Crystal	Symmetry	System	Method	Remark	Result
Ge1 N4 Si2	#166	-	r2SCAN	-	volume 10 Å³ per atom
Ni1 Pd5	#12	-	r2SCAN	-	volume 14 Å³ per atom
RuTaO5	Pbam	(010) surface	r2SCAN	-	surface energy γ 0.8 J m-2
Mn2 Ti1 W1	#225	double counting: fixed, bands: r2scan, kelvin: 600	r2SCAN+DMFT at 600 K with a fixed double counting	-	magnetic-ion share of the DMFT DOS at the gap edge where that share is smaller (0 if gapless or if a wide band sets the gap) 0.00 %
B4 O5 S1	#5	-	r2SCAN+rVV10	-	incompressibility 40 GPa
Mg3 O2 Se1	#123	-	r2SCAN+rVV10	-	volume 13 Å³ per atom
Cr1 Nb2 S4	#164	-	r2SCAN+rVV10	-	total magnetic moment per atom 0.0 μB/atom
Au1 Cu1 Mg1 O2	#66	-	r2SCAN	-	crystal density 5.92 g/cm^3; formation energy ΔEcp relative to the most competing phases 302 meV per atom; cohesive energy 4.14 eV/atom
ordered Sc0.4Ga0.6N	#156	-	r2SCAN	-	crystal density 5.37 g/cm^3; formation energy ΔEcp relative to the most competing phases 34 meV per atom; cohesive energy 5.28 eV/atom; Fermi-level density of states 0.06 per eV per atom
Co2 Fe1 Ga4	#166	-	r2SCAN	-	crystal density 8.18 g/cm^3; cohesive energy 3.77 eV/atom; Fermi-level density of states 0.453 per eV per atom
Cl6 Cs2 Cu1 Ga1 (221) surface	#225	-	r2SCAN	perhaps lowered by a distortion	surface energy γ 0.1 J m-2
VOF2	Pmma	-	r2SCAN+U+rVV10	-	largest atomic magnetic moment 0.87 Bohr magnetons; net magnetization 0.00 T; magnetic energy difference ΔE = E_other − EFM (lowest-energy other order) -17 meV per magnetic atom